CH₃CH₂CH₂CH₃* → CH₃CH₂CH₂CH₂* + H* on Si-terminated HfSi(210) (b < c < a) | r²SCAN+rVV10//rev-vdW-DF2 (remark: not checked against measurements) | ΔrE for separately adsorbed species: 0.52 eV
clean Si(001)-2×1, strained by +1.5% in its plane, reaction Bi (second layer) + Si (top layer) → Bi (top layer) + Si (second layer) (direct exchange between the top two layers; the two bonded atoms swap places directly, with no adatom or vacancy to help), 2.44 nm² cell | rev-vdW-DF2//r²SCAN+rVV10 (remark: not checked against measurements; a bare dimer is flat rather than buckled in some state; on this stretched face a flat dimer may be lower) | ΔE_rxn: -1.18 eV | reaction energy for forming the product at the most favourable site found: -1.36 eV
organosilica glass (SiCOH) with Si:CH3 = 3:1 (model composition Si₃₀C₁₀O₅₅H₃₀), reaction Si-CH3 + HBr → Si-Br + CH4 of one molecule with one Si-CH3 bond, at one 1.83 Å bond picked as typical, with the attacked Si bonded to 3 O and 1 C, and the leaving C to 3 H and 1 Si at angles of 110°, 110° and 112° to the bond | PBE0-D3(BJ) on r²SCAN+rVV10 geometries (remark: the same calculation in r2SCAN+rVV10 missed its lab check on reaction energies; the glass is a bond-switching model) | overall reaction energy from the separated molecule and glass to the reacted glass and gaseous by-product (negative if exothermic): -0.92 eV
dissociation of adsorbed SiH₂Cl₂ into SiH₂Cl* and Cl* on Si-terminated Mo₃Si(110) bearing 3.7 PF₃ per nm², 1.35 nm² cell | optB88-vdW//rev-vdW-DF2 (remark: not checked against measurements; the layer rearranges into a higher form than its reference, and a lower one may exist; an adsorbed state may be short-lived) | ΔrE for separately adsorbed species: -0.24 eV
reaction MoH2(Cp)* → MoH2* + (Cp)* on Mo/Si-terminated tetragonal MoSi2(110) | optB88-vdW//rev-vdW-DF2 (remark: this method puts whole depositions too far uphill) | ΔrE for separately adsorbed species: 1.30 eV
SiCl₂N(C(CH₃)(NCH(CH₃)₂))(CH(CH₃)₂)(a) → iPr-amd(a) + SiCl₂(a) over NiSi(010) (Ni/Si-terminated, axes b < a < c), iPr-amd: N,N'-diisopropylacetamidinate | RPBE//rev-vdW-DF2 (remark: not checked against measurements; may include a sideways shift of the top layer, which this method favours) | ΔrE for separately adsorbed species: -1.36 eV
a-Hf₂Si₂O₅N₂, reaction Hf-N + HCl → Hf-Cl + H-N of one molecule with one Hf-N bond, at one 2.12 Å bond picked for a low transition state, with the attacked Hf bonded to 3 O and 2 N, and the leaving N to 1 Si and 2 Hf at angles of 99° and 135° to the bond | PBE0-D3(BJ) on r²SCAN+rVV10 geometries (remark: the same calculation in r2SCAN+rVV10 missed its lab check on reaction energies; a learned potential made the glass; the search is unsure in glasses with a metal; the attacked bond doesn't fully break) | reaction energy relative to the gas-phase molecule and the pristine glass (negative = exothermic): -0.03 eV
(2×1) Si(100) with F on every dimer atom, one each, etch step (*Ge)(*Si)(*SiF)SiF + F(g) → (*Si)(*SiF)SiF2 + *Ge• (F• breaking the Si-Ge back bond, from the Si side; Ge in place of one of the site's Si neighbours), 1.18 nm² cell | rev-vdW-DF2//r²SCAN+rVV10 (remark: not checked against measurements; its electronic state is in doubt) | reaction energy referenced to the separated reactants: -4.01 eV
decomposition of SiClN(CH₃)₂* to SiN(CH₃)₂* and Cl* on the Sc/Si-terminated (010) surface of ScSi indexed with c < a < b | rev-vdW-DF2 (remark: not checked against measurements) | ΔrE for separately adsorbed species: -1.55 eV
H-transfer step from adsorbed CHCHCHCHCH to the Rh(100) surface, CHCHCHCHCH* → CHCHCCHCH* + H* | optB88-vdW//rev-vdW-DF2 (remark: not checked against measurements) | ΔrE for separately adsorbed species: -0.42 eV
the reaction Zr(CH3)I3* → ZrI3* + CH3* on Al-terminated D023-ZrAl3(110) | optB88-vdW//rev-vdW-DF2 (remark: this method puts whole depositions too far uphill) | ΔrE for separately adsorbed species: 0.27 eV
F-transfer step from adsorbed PFO to the Pt(111) surface, PFO* → PO* + F* | RPBE//rev-vdW-DF2 (remark: not checked against measurements) | ΔrE for separately adsorbed species: 0.69 eV
4H-SiC(000-1), with one H on each top C atom, etch step (*Si)3CH + Br(g) → (*Si)3C• + HBr(g) (Br• taking H), 0.98 nm² cell | rev-vdW-DF2//r²SCAN+rVV10 (remark: not checked against measurements; on the hexagonally stacked one of this polytype's two terraces; without the halogen atom's spin-orbit coupling) | reaction energy at infinite separation of both reactants and products: 0.40 eV
*H₂O → *OH + *H on C₂H₅*-precovered Ru(0001), 5.9 C₂H₅* nm⁻², 1.02 nm² cell | RPBE//rev-vdW-DF2 (remark: not checked against measurements) | ΔrE for separately adsorbed species: 0.10 eV
a-MgSiO₃, reaction Mg-O + HCl → Mg-Cl + H-O of one molecule with one Mg-O bond, at one 2.35 Å bond picked as typical, with the attacked Mg bonded to 6 O, and the leaving O to 1 Si and 3 Mg at angles of 79°, 113° and 126° to the bond | r²SCAN+rVV10 (remark: this method missed its lab check on reaction energies; a learned potential made the glass; other bonds change too; the search is unsure in glasses with a metal; the molecule splits at another bond first) | reaction energy relative to the gas-phase molecule and the pristine glass (negative = exothermic): 0.78 eV
fluorine-passivated α-Al₂O₃(0001) with 15.3 fluorine atoms per nm², ligand transfer F* + AlCl2(CH3) → Cl* + AlFCl(CH3), which hands Cl to a top Al atom (originally bonded to 3 O and 3 F), 1.37 nm² cell | r²SCAN+rVV10 (remark: not checked against measurements; a surface atom is also pulled from its site; the product has a lower form) | reaction energy at infinite separation of both reactants and products: 2.63 eV | desorption energy of the gaseous reaction product: 1.83 eV
HfF4(100), ligand transfer F* + AlCl(CH3)2 → CH3* + AlFCl(CH3), which hands CH3 to a top Hf atom (originally bonded to 6 F; already with 2 CH3 in place of as many F), 1.52 nm² cell | ωB97M-V//r²SCAN+rVV10 (remark: not checked against measurements; other bonds change too) | ΔE_rxn (separated reactants → adsorbed products, before desorption): -0.70 eV
the reaction Ti(CH3)Cl3* → Ti(CH3)Cl2* + Cl* on Si/Ti-terminated C54-TiSi2(131) (axes a < b < c) | rev-vdW-DF2 (remark: this method puts whole depositions too far uphill) | ΔrE for separately adsorbed species: -0.88 eV
reaction cyclo[CH2CH2CH2CHCH2CH2CHCH]* → cod* + H* on Al/Cu-terminated θ-CuAl2(101), cod: 1,5-cyclooctadiene | r²SCAN+rVV10//rev-vdW-DF2 (remark: not checked against measurements) | ΔrE for separately adsorbed species: 0.69 eV
bond-switching model of amorphous SiO₂ at normal density, reaction Si-O + HCl → Si-Cl + H-O of one molecule with one Si-O bond, lowest found in a search over such bonds | r²SCAN+rVV10 (remark: this method missed its lab check on reaction energies; the glass is a bond-switching model) | reaction energy relative to the gas-phase molecule and the pristine glass (negative = exothermic): -0.23 eV
H-covered Ge(110), reaction GeH3(g) + H* → GeH4(g) (abstraction by a radical) at a surface Ge atom, 1.36 nm² cell | HSE06-D3(BJ)//r²SCAN+rVV10 with a ωB97M-V cluster correction (remark: not checked against measurements) | E_rxn (separated products vs. separated reactants): -0.57 eV | ΔE_rxn from the separated reactants to the adsorbed products, prior to desorption: -0.78 eV | energy cost of desorbing the gaseous product from the surface: 0.22 eV
GaN(10-10), with one NH2 on each top Ga and one H on each top N, etch step *NH + HF(g) → F (held as an anion, near the surface but with no covalent bond to it) + *NH-H (HF splitting its H-F bond), 0.99 nm² cell | r²SCAN+rVV10 (remark: not checked against measurements; other bonds change too) | ΔE_rxn from isolated reactants to product: -1.18 eV
a-In₂O₃, reaction In-O + H2S → In-SH + H-O of one molecule with one In-O bond, at one 2.1 Å bond picked as typical, with the attacked In bonded to 5 O, and the leaving O to 4 In at angles of 99°, 106° and 126° to the bond | r²SCAN on r²SCAN+rVV10 geometries (remark: the same calculation in r2SCAN+rVV10 missed its lab check on reaction energies; a learned potential made the glass; other bonds change too; the search is unsure in glasses with a metal; includes a lasting rearrangement of the glass) | reaction energy relative to the gas-phase molecule and the pristine glass (negative = exothermic): 3.12 eV
clean InN(0001)-2×2 with In adatoms, reaction B(C2H5)3(g) → B(C2H5)2* + C2H5* (dissociative adsorption; B(C2H5)2 goes to the In adatom and C2H5 to the In rest atom) at an adatom and the nearest rest atom (bare In and bare In), 1.30 nm² cell | r²SCAN+rVV10 (remark: not checked against measurements) | energy of reaction, from isolated reactants to product: 0.06 eV
dissociation of adsorbed SiH₂I₂ into SiHI₂* and H* on Si-terminated CoSi₂(111) bearing 1.8 PF₃ per nm², 1.12 nm² cell | r²SCAN+rVV10//rev-vdW-DF2 (remark: not checked against measurements) | ΔrE for separately adsorbed species: -1.32 eV
a-Si₃N₄ surface model with 4.3 NH₂ sites and 4.3 NH sites per nm², etch step (*N)2Si(OH)2 + H2O(g) + H2O(g) → (*N)Si(OH)3 + *NH + H2O(g) (H2O breaking the Si-N back bond, with a second H2O as the proton's relay; once the site has reacted with 1 H2O), at the Si that starts bonded to O at 1.65, O at 1.66, N at 1.74 and N at 1.74 Å, whose 1.74 Å bond breaks, 1.16 nm² cell | rev-vdW-DF2//r²SCAN+rVV10 (remark: not checked against measurements; its edge-sharing tetrahedra may be unusually reactive; one patch of a glass that a learned potential made; one site of one small amorphous model; the surface is metastable, as it has a lower form) | energy of reaction for infinitely separated reactants and products: -0.21 eV | ΔE (separated reactants → adsorbed products): -0.56 eV
hfac formation from Hhfac* with H left on the surface (Hhfac* → hfac* + H*) on Ir(100), Hhfac: hexafluoroacetylacetone (enol), hfac: hexafluoroacetylacetonate | r²SCAN+rVV10//rev-vdW-DF2 (remark: not checked against measurements) | ΔrE for separately adsorbed species: -0.20 eV
*HCHO → *CH₂ + *O on N(CH₃)₂*-precovered Mo(110), 4.5 N(CH₃)₂* nm⁻², 1.12 nm² cell | RPBE//rev-vdW-DF2 (remark: not checked against measurements; the layer rearranges into a higher form than its reference, and a lower one may exist) | ΔrE for separately adsorbed species: -1.45 eV
mono-H diamond(100)-(2×1), one H per dimer atom, etch step (*C)2(*CH)CH + H2O2(g) → (*C)2CH(OH) + *CH(OH) (H2O2 breaking the C-C dimer bond), 1.01 nm² cell | rev-vdW-DF2//r²SCAN+rVV10 (remark: not checked against measurements) | reaction energy referenced to the separated reactants: 0.02 eV | lowest reaction energy found among the sites, separated reactants to product: -0.34 eV
Ti(N(CH₃)₂)3* ⟶ Ti(N(CH₃)₂)2* + N(CH₃)₂* over Si/Ti-terminated Ti₅Si₃(0001) | RPBE//rev-vdW-DF2 (remark: this method puts whole depositions too far uphill; the program warned about an electronic state) | ΔrE for separately adsorbed species: -0.08 eV
a-ZnSnO₃, reaction Sn-O + HF → Sn-F + H-O of one molecule with one Sn-O bond, lowest found in a search over such bonds | PBE0-D3(BJ) on r²SCAN+rVV10 geometries (remark: the same calculation in r2SCAN+rVV10 missed its lab check on reaction energies; a learned potential made the glass; the search is unsure in glasses with a metal; the attacked bond doesn't fully break) | reaction energy relative to the gas-phase molecule and the pristine glass (negative = exothermic): -0.89 eV
bare anatase TiO2(001), etch step *Ti + *OH + HBr(g) → *Ti-Br + H2O(g) (HBr turning OH into H2O; once the site has reacted with 1 HBr), 1.28 nm² cell | rev-vdW-DF2//r²SCAN+rVV10 (remark: not checked against measurements; the surface is metastable, as it has a lower form) | reaction energy at infinite separation of both reactants and products: -0.15 eV